{"formula": "Si(ads) on Mo(110) predosed with F to 10.7 atoms per nm²", "case": "in-plane cell area 1.12 nm²", "xc": "rev-vdW-DF2", "remark": "the layer rearranges into a higher form than its reference, and a lower one may exist; the layer has a lower arrangement that the search missed", "nearest surface Mo distance from adsorbate Si [angstrom]": 2.43}